r2SCAN+rVV10 predicts that TlGaSnSe₃ (space group #63) has an onset of interband transitions of 0.53 eV, a total solar absorptance of an opaque surface of 63 %, a luminous transmittance of a 10 nm thick film of 37 %, a width of the hyperbolic region of 0.00 eV and an average interband ε₂ between 800 and 2500 nm of 4.2.

r2SCAN predicts that IrGeAs (space group P21/c) has an onset of interband transitions of 0.64 eV, a total solar absorptance of an opaque surface of 56 %, a luminous transmittance of a 10 nm thick film of 28 %, a width of the hyperbolic region of 0.00 eV and an average interband ε₂ between 800 and 2500 nm of 6.8.

r2SCAN+rVV10 gives WMoTeSeS2 (space group P3m1) an onset of interband transitions of 1.05 eV, a total solar absorptance of an opaque surface of 61 %, a luminous transmittance of a 10 nm thick film of 35 %, a width of the hyperbolic region of 0.00 eV and an average interband ε₂ between 800 and 2500 nm of 1.9.

r2SCAN gives SrCaSn (space group #194) an onset of interband transitions of 0.57 eV, a total solar absorptance of an opaque surface of 54 %, a luminous transmittance of a 10 nm thick film of 19 %, a width of the hyperbolic region of 0.00 eV and an average interband ε₂ between 800 and 2500 nm of 6.0.

r2SCAN predicts that Hf₂CoCuSn₂ (space group #156) has an onset of interband transitions of 0.47 eV, a total solar absorptance of an opaque surface of 49 %, a luminous transmittance of a 10 nm thick film of 21 %, a width of the hyperbolic region of 0.00 eV and an average interband ε₂ between 800 and 2500 nm of 20.

r2SCAN gives AuHfN (space group #166) an onset of interband transitions of 0.65 eV, a total solar absorptance of an opaque surface of 52 %, a luminous transmittance of a 10 nm thick film of 17 %, a width of the hyperbolic region of 0.00 eV and an average interband ε₂ between 800 and 2500 nm of 10.

r2SCAN gives YbB₂O₄ (space group #60) an onset of interband transitions of 1.18 eV, a total solar absorptance of an opaque surface of 88 %, a luminous transmittance of a 10 nm thick film of 88 %, a width of the hyperbolic region of 0.00 eV and an average interband ε₂ between 800 and 2500 nm of 0.95.

r2SCAN+rVV10 gives GeSe (space group #166) an onset of interband transitions of 0.62 eV, a total solar absorptance of an opaque surface of 58 %, a luminous transmittance of a 10 nm thick film of 29 %, a width of the hyperbolic region of 0.00 eV and an average interband ε₂ between 800 and 2500 nm of 5.1.

r2SCAN predicts that Ba₂Bi₂O₅ (space group #123) has an onset of interband transitions of 0.65 eV, a total solar absorptance of an opaque surface of 79 %, a luminous transmittance of a 10 nm thick film of 67 %, a width of the hyperbolic region of 0.03 eV and an average interband ε₂ between 800 and 2500 nm of 1.0.

r2SCAN gives Ag5HgSbO6 (space group P-31c) an onset of interband transitions of 1.10 eV, a total solar absorptance of an opaque surface of 77 %, a luminous transmittance of a 10 nm thick film of 68 %, a width of the hyperbolic region of 0.00 eV and an average interband ε₂ between 800 and 2500 nm of 1.0.

r2SCAN+rVV10 gives TiSnS₄ (space group #10) an onset of interband transitions of 1.02 eV, a total solar absorptance of an opaque surface of 66 %, a luminous transmittance of a 10 nm thick film of 43 %, a width of the hyperbolic region of 0.00 eV and an average interband ε₂ between 800 and 2500 nm of 3.6.

r2SCAN gives Ca2CuP2 (space group C2/m) an onset of interband transitions of 0.94 eV, a total solar absorptance of an opaque surface of 64 %, a luminous transmittance of a 10 nm thick film of 37 %, a width of the hyperbolic region of 0.00 eV and an average interband ε₂ between 800 and 2500 nm of 2.3.